Computed values

DFT (PBEsol) run on BaIrPb (space group #129), pressure: 4 GPa finished: density of states within about 0.2 eV of the Fermi level = 0.690 states/eV per atom